First-principles data

* clean Cu(111) surface, H2O adsorbed on a full inhibitor layer of aniline (bound by aniline → C6H6N* + ½ H2; 5.4 per nm²), lateral cell area 1.48 nm², under 10 Pa of gas: transition-state theory on optB88-vdW//r2SCAN+rVV10 (remark: r2SCAN+rVV10 missed its lab check on layers' densities and losses; the reference surface relaxed to a lower form) log10(θ) at adsorption-desorption equilibrium for the intact molecule, 250 °C, reactions ignored -12.4
* one cesium atom on an unsupported, defect-free monolayer of 1T-HfS2: r2SCAN+rVV10 (remark: this method missed its lab check) E_bind at the most favourable binding site, free-atom reference, positive when bound 3.00 eV, lowest-energy-site energy with respect to bulk cesium -2.22 eV
* a-InGaZnO (In:Ga:Zn = 2:2:1), In atom (bonded to 5 O; 2.35 Å from the defect) at interstitial H (charge +1; as a hydroxyl; nearest metals In at 2.3 Å, In at 2.6 Å, In at 2.7 Å, In at 2.7 Å and Ga at 3.0 Å): DFT-r2SCAN (remark: not checked against measurements; a learned potential made the glass; includes a lasting rearrangement of the glass; without the cell's charged background, about 0.2 eV higher per unit of positive charge; with the core hole its sign may differ) In 1s binding energy shift without final-state effects, relative to the In average in the defect-free film 0.28 eV, initial-state In 1s core-level binding energy shift relative to the same atom in the defect-free structure 0.01 eV
* α-quartz SiO2, Li_i–B_Si, charge 0, C1 but nearly C2 symmetry, local vibrational mode: the 3rd highest of 4, in a phonon gap: DFT-r2SCAN fractional contribution of the defect's boron atom to the kinetic energy of the mode 0.51, modal KE fraction (nearby Si, higher value of 2) 0.13, mode kinetic energy fraction on the smaller contributor of 2 nearby Si atoms 0.12, mode kinetic energy fraction on O at 1.44 Å from the defect B atom (higher value of 2 such neighbors) 0.05, KE(O)/KE(mode) for O at 1.44 Å from defect B (lower ratio of 2 such atoms) 0.05, inclination to the c axis of the motion of the boron atom in the defect 26 degrees
* a-InGaZnO (In:Ga:Zn = 1:3:6), nearest metal to an H on metal at an O vacancy holding one H (charge +1): LAK on r2SCAN geometries (remark: such values missed their lab check; a learned potential made the glass; some sites include a lasting rearrangement of the glass) ⁷¹Ga nuclear quadrupole coupling constant C_Q (mean absolute value, 8 sites with Ga in that position) 17.0 MHz, minimum absolute ⁷¹Ga quadrupolar coupling constant C_Q among 8 sites where that atom is Ga 7.7 MHz, ⁷¹Ga nuclear quadrupole coupling constant C_Q (largest absolute value, 8 sites with Ga in that position) 27.9 MHz, 1σ site-to-site scatter of the unsigned ⁷¹Ga quadrupole coupling C_Q (e²qQ/h) for 8 sites where the atom in question is Ga 7.9 MHz
* H interstitial in 10:1:1 (In:Ga:Zn) amorphous In-Ga-Zn oxide, 177-atom model no. 6: HSE06 + transition-state theory with r2SCAN prefactors (remark: a learned potential made the glass; the activation energy is too high, to judge by measurements) effective activation energy of defect diffusion, charge state +1, 100 to 400 °C 1.21 eV, log₁₀(D₀ / cm² s⁻¹) for charge state +1, 100–400 °C -1.3
* hydrolytic cleavage of the Ge-Ge bond of GeH2(GeH3)-GeH3 in liquid water (cluster model for Ge), neat H₂O, direct path not via an adduct, 3 added explicit H₂O: B3LYP-D4/C-PCM (remark: this method missed its lab check; rough, as its top isn't a saddle; ωB97M-V's barriers for Ge and SiGe are far above those from measured etch rates) increase in Gibbs energy at 25 °C across the pair of points setting the barrier in ωB97M-V 177.2 kJ mol⁻¹
* AlN, C_Al, charge 0, spin 1/2, about Cs symmetry, nucleus: C with 3 N at 1.48 to 1.49 Å, part of the defect and with the most spin: DFT-HSE06 ¹³C Fermi contact term a 122 MHz, b(¹³C) (where A∥ = a + 2b) 75.3 MHz, net spin within the atom's Voronoi cell 0.640 electrons, local s-channel spin population (PAW-sphere projection) 0.031 electrons, p contribution to the site's PAW-sphere spin magnetisation 0.392 electrons
* monoclinic HfO2 (space group P2_1/c, No. 14), Br_O, global-minimum configuration found for each charge state: DFT-HSE06 (remark: not checked against measurements) thermodynamic transition level ε(+3/+1) relative to the valence band maximum at a hydrostatic volumetric strain of -1.5% 0.872 eV, thermodynamic transition level ε(+3/+1) relative to the valence band maximum at a hydrostatic volumetric strain of +1.5% 0.973 eV, CTL (+3/+1) referenced to the valence band edge, -2% in-plane biaxial strain on (001) 1.061 eV, CTL (+3/+1) referenced to the valence band edge, +2% in-plane biaxial strain on (001) 0.865 eV, (+3/+1) charge transition level above the VBM at -1% strain under uniaxial stress along [100] 0.909 eV, (+3/+1) charge transition level above the VBM at +1% strain under uniaxial stress along [100] 0.932 eV
* pseudomorphic V on Rh(110): rev-vdW-DF2 (remark: the same calculation in r2SCAN+rVV10 missed its lab check on wetting; the program warned about an electronic state) binding energy per atom of the first monolayer relative to free atoms (positive = bound) 6.25 eV
* clean Ru(0001) surface, reaction [CHO2]* + HfCl4 → Cl* + [CHO2]HfCl3* at a full inhibitor layer of HCOOH (bound by HCOOH → CHO2* + ½ H2; 7.6 per nm²), slab cell with a surface area of 1.57 nm²: optB88-vdW//r2SCAN+rVV10 (remark: not checked against measurements) energy of the adsorbed products relative to the separated reactants -1.17 eV
* Al3Li (amorphous), melt-and-quench method: LDA on PBEsol geometries (remark: a learned potential made the glass) density of states at the Fermi energy N(EF) 0.37 states/(eV atom), energy above the Pm-3m crystal 0.107 eV/atom
* gaseous Co(iPr-amd)⁻, anion of: (N,N'-diisopropylacetamidinato)cobalt: ωB97M-V//ωB97X-D3(BJ) (remark: a ground state's spin is unsure) lowest-energy spin multiplicity 4
* gallium zinc oxide (amorphous, 1 Ga per 5 Zn), O atom (neighbours Zn at 1.95 Å (which has 4 O), Zn at 2.02 Å (3 O), Zn at 2.05 Å (4 O), Zn at 2.08 Å (4 O); 3.32 Å from the defect) at an O vacancy (charge +1; the missing O was bonded to 4 Zn; nearest metals Zn at 1.8 Å, Zn at 2.0 Å, Zn at 2.2 Å, Zn at 2.7 Å and Zn at 3.6 Å): DFT-r2SCAN (remark: not checked against measurements; a learned potential made the glass; this form is never the stable one in HSE06) A_iso(¹⁷O) -26.2 MHz, principal ¹⁷O HFCC (smallest in magnitude) -19.7 MHz, intermediate-magnitude principal component of the oxygen-17 hyperfine interaction -20.1 MHz, principal ¹⁷O HFCC (largest in magnitude) -38.8 MHz
* CH3C(CH2)NC(CH3)NC(CH2)CH3* → CH3C(CH2)NC(CH3)NCCH3* + CH2* on Ni-terminated δ-Ni2Si(100) (b < a < c): RPBE//rev-vdW-DF2 ETS − EIS, with the adsorbed reactant as initial state 1.42 eV
* H atom transfer from adsorbed CH3CHCHC to the Al-terminated Al3Ti(110) surface, leaving CH2CHCHC*: harmonic transition-state theory on r2SCAN+rVV10//rev-vdW-DF2 (remark: the same calculation in rev-vdW-DF2 missed its lab check on barriers) log10 of the rate constant of the forward reaction in s⁻¹ at 200 °C 1.1, log10 of the rate constant of the forward reaction in s⁻¹ at 300 °C 3.1, log10 of the rate constant of the forward reaction in s⁻¹ at 400 °C 4.5, log10 of the reverse rate constant in s⁻¹ at 300 °C, per site at unit coverages 5.4
* interstitial metal atom, Ni, in a-SiN:H with hydrogen concentration of 20 at.%, lowest-energy site per supercell, averaged over supercells: PBEsol on r2SCAN geometries (remark: not checked against measurements; the glass is a bond-switching model; the guest binds to a flaw of the glass in some cells; charge or spin leaves the guest in some cells; this method may prefer other sites; inside a band) E(3+/2+) - E_VBM -0.43 eV
* α-Al2O3 (space group R-3c, No. 167), V_O, spin state with total moment 0 μB for defect charge +2 and 1 μB for defect charge +1: DFT-r2SCAN (remark: such barriers missed their lab check, and real ones can be far lower) classical barrier for electron capture at charge state +2 (configuration-coordinate diagram) 1.65 eV, Marcus-theory energy barrier to electron capture, initial charge +2 1.47 eV, Eb,p (classical, CC diagram, q = +1 before capture) 0.22 eV, nonradiative hole capture barrier in the Marcus approximation, charge state +1 before capture 0.19 eV
* the gas-phase dissociative ionization e⁻ + SeHCl → SeCl + H⁺ + 2 e⁻: ωB97M-V//ωB97X-D3(BJ) (remark: not checked against measurements) thermochemical onset at 0 K 16.42 eV
* GaN, F_N–Al_Ga, charge +2, atom: N with 1 Al at 1.85 Å and 3 Ga at 1.96 to 1.98 Å, 1.8 Å from the defect: r2SCAN ΔSCF (remark: such values missed their lab check) N 1s core-level shift (CLS) referenced to the ideal bulk crystal 0.73 eV, N 1s initial-state CLS vs. defect-free bulk 0.58 eV, final-state relaxation contribution to the N 1s BE shift from the perfect-lattice value 0.15 eV
* the gas-phase ion-pair formation e⁻ + POF2 → POF⁺ + F⁻ + e⁻: r2SCAN-D4//ωB97X-D3(BJ) (remark: not checked against measurements) thermochemical onset at 0 K 11.87 eV
* breaking of the Si-N bond by F⁻(aq) in silicon nitride modeled as the cluster Si(OH)3-NHSiH3, 1 further explicit water, etchant at 1 mol/L, associative path: PBE0-D3(BJ)/SMD//B3LYP-D4 (remark: this method missed its lab check; the change with temperature is unreliable; with so few waters the separated reactants lie too high, so the etchant seems too reactive; ωB97M-V's Si-N barriers are far below those from measured etch rates) common logarithm of the transition-state theory (TST) rate per bond per second in 1 molar etchant at 80 °C 5.0
* neutral Be atom interacting with a second neutral Be atom in vacuum, lowest-energy state found, separate α and β spatial orbitals: scalar-relativistic r2SCAN ⟨S^2⟩ at 0.6 Å separation 2.03, ⟨S^2⟩ at 0.7 Å separation 2.05, ⟨S^2⟩ at 0.8 Å separation 2.07, ⟨S^2⟩ at 0.9 Å separation 2.09, ⟨S^2⟩ at 1 Å separation 2.10, ⟨S^2⟩ at 1.1 Å separation 2.07
* Ir(111) slab with a p(2×2) array of O adatoms in threefold fcc positions (¼ monolayer), Cl atom (bonded to Si, and to Ir of the surface) of intact adsorbed SiCl4, coverage 0.98 × 10¹⁴ cm⁻²: r2SCAN ΔSCF on r2SCAN+rVV10 geometries (remark: not checked against measurements; at best metastable, as a reacted form is lower) Cl 2p3/2 core-electron binding energy shift (ΔCEBE) relative to Cl bound to Si in an isolated SiCl4 molecule once the adsorbate-free substrate's work function is added -1.21 eV, Cl 2p3/2 XPS shift due to initial-state effects, relative to Si-bound Cl in SiCl4 vapor, after adding the work function of the surface without adsorbate 1.17 eV, final-state effect on the Cl 2p3/2 core-electron binding energy shift from Cl bonded to Si in gaseous SiCl4, with energy scales aligned by adding the adsorbate-free surface's work function -2.38 eV
* phosphorus at the coincidence-lattice interface of iridium (111) with the tantalum-terminated (0001) face of WC-type TaN, Γ = 1/1.02 atoms/nm², 16:13 interface supercell, twisted by 13.9°, TaN lattice strained 2.7% and 2.7%: DFT-PBEsol (remark: not checked against measurements; an idealized interface, with no sites tried inside the TaN) min E_seg vs. substitutional solute in bulk Ir (E_seg < 0: segregation favored) -1.15 eV
* gas-phase reaction TeCl(NEtMe) → TeCl + NEtMe: ωB97M-V//PBE0-D3(BJ) (remark: not checked against measurements; spin-orbit coupling is treated only roughly) bond strength as the dissociation enthalpy at T = 298 K 186.8 kJ mol⁻¹, G(products) − G(reactants) at 298 K and 1 bar 136 kJ mol⁻¹, G(products) − G(reactants) at 500 K and 1 bar 101 kJ mol⁻¹, G(products) − G(reactants) at 700 K and 1 bar 67 kJ mol⁻¹
* unsupported 4-cation-layer slab model of the brookite TiO2 (111) surface, indices based on a 9.2 × 5.4 × 5.1 Å unit cell, bare surfaces: r2SCAN on r2SCAN+rVV10 geometries (remark: not checked against measurements) surface energy σ (mean of both faces) 1.00 J/m², magnitude of the vacuum-level step across the film 0.00 eV
* SrHg2 (space group Imma), r2SCAN structure, axes a < b < c: r2SCAN + spin-orbit coupling areal ballistic conductance for transport normal to the (111) plane 0.384 ×10¹⁵ S/m²
* GaP, V_Ga, charge -1, spin 1, about C3v symmetry, nucleus: Ga with 4 P at 2.33 to 2.39 Å, 4.44 Å from the atom with the most spin, mean of 3 alike: DFT-HSE06 (remark: rough, as it's sensitive to the k-mesh; the isotropic part lacks core polarization) gallium-69 hyperfine parameter along the principal axis of weakest coupling 4.18 MHz, gallium-69 hyperfine parameter along the principal axis of second-strongest coupling 4.39 MHz, largest-magnitude principal value of the ⁶⁹Ga hyperfine tensor 7.29 MHz
* isolated Au adatom on Cl-terminated Si(100)-(2×1) (one Cl per dimer atom): transition-state theory on r2SCAN+rVV10 (remark: this method missed its lab check on barriers; it lies within the top layers, so is no ordinary adatom; may depend on the cell and k-mesh) k_hop,2 per path, second-easiest direction (T = 25 °C) 0.00081 s⁻¹, k_hop,2 per path, second-easiest direction (T = 100 °C) 0.72 s⁻¹, k_hop,2 per path, second-easiest direction (T = 250 °C) 1600 s⁻¹, k_hop,2 per path, second-easiest direction (T = 400 °C) 120000 s⁻¹
* amorphous MoO3 surface bearing 4.1 OH groups per square nanometer, a model of the native oxide on Mo metal, reaction butanal → butanal* (bound by its C and its O), lateral cell area 1.46 nm², under 10 Pa of gas: transition-state theory on rev-vdW-DF2//r2SCAN+rVV10 (remark: this method missed its lab check on sticking probabilities; a lower path may exist; one patch of a glass that a learned potential made; with estimated vibrations) decadic logarithm of the rate coefficient in s⁻¹ for reaction out of the adsorbed state at 250 °C 0.4
* gallium zinc oxide (amorphous, 1 Ga per 1 Zn), Zn atom (with a share of the trapped electrons; neighbours O at 2.00, 2.09 and 2.10 Å; nearest metal Zn at 2.50 Å; 4.71 Å from the defect) at interstitial H (charge -1; as a hydroxyl; nearest metals Ga at 2.3 Å, Zn at 2.5 Å, Zn at 2.8 Å, Zn at 2.9 Å and Zn at 3.0 Å): HSE06 ΔSCF on r2SCAN geometries (remark: not checked against measurements; a learned potential made the glass; metals trap two of the electrons, and in HSE06 such forms are almost never as stable as charge +1; includes a lasting rearrangement of the glass; without the cell's charged background, about 0.2 eV higher per unit of positive charge) ΔBE(Zn 2p) relative to the Zn mean in the defect-free film 0.08 eV